Simulation summary

α-cristobalite SiO2(101) with 4.9 single silanols per nm², surface O atom (bonded to H, and to Ge of the adsorbate; accepting an H bond from O, donating an H bond to O; 0.6 Å above the adsorbate-free surface's top heavy atom) beside reacted GeH2 (turned into GeH3O (with OH from the slab, on Si)), coverage 0.61 per nm² / r2SCAN ΔSCF on r2SCAN+rVV10 geometries (remark: its lab check passed, but had no case like this; other products may be lower) / core-level O 1s binding energy (from the vacuum level of the adsorbate-free surface, calibrated to one measured line) 537.57 eV / core-level O 1s binding-energy shift (relative to the substrate's own line) -0.40 eV / initial-state part of the O 1s shift (relative to the substrate's own line) -0.19 eV / final-state (screening) part of the O 1s shift (relative to the substrate's own line) -0.21 eV
(-111) face of monoclinic-phase HfO<sub>2</sub> hydroxylated to 2.3 terminal and 2.3 bridging OH nm⁻² with 2.3 coadsorbed H<sub>2</sub>O nm⁻², surface O atom (bonded to H and 3 Hf; donating an H bond to O; 1.5 Å below the adsorbate-free surface's top heavy atom) beside reacted acetic acid (split into C2H3O2 (on Hf) and H (on O)), adsorbed at an areal density of 0.76/nm² / PBEsol ΔSCF on r2SCAN+rVV10 geometries (remark: its lab check passed, but had no case like this; other products may be lower) / core-level O 1s binding energy (from the vacuum level of the adsorbate-free surface, calibrated to one measured line) 536.27 eV / core-level O 1s binding-energy shift (relative to the substrate's own line) 1.39 eV
amorphous Al<sub>2</sub>O<sub>3</sub> bearing 7.2 OH groups per square nanometer, surface O atom (bonded to H and 2 Al; donating an H bond to O; 2.5 Å below the adsorbate-free surface's top heavy atom) beside intact adsorbed Al(NMe2)3, adsorbed at an areal density of 0.90/nm² / PBEsol ΔSCF on r2SCAN+rVV10 geometries (remark: its lab check passed, but had no case like this; one small patch, and a learned potential made the glass; the surface is metastable, as it has a lower form; at best metastable, as a reacted form is lower; a bond of the surface opens) / core-level O 1s binding energy (from the vacuum level of the adsorbate-free surface, calibrated to one measured line) 537.93 eV / core-level O 1s binding-energy shift (relative to the substrate's own line) 1.89 eV
Mo(110) with half a monolayer of O adsorbed at three-fold hollows in a (2×1) pattern, O atom (bonded to C, and to 2 Mo of the surface) of intact adsorbed CO2, adsorbed at an areal density of 0.89/nm² / PBEsol ΔSCF on r2SCAN+rVV10 geometries / core-level O 1s binding energy (from the Fermi level, calibrated to one measured line) 531.36 eV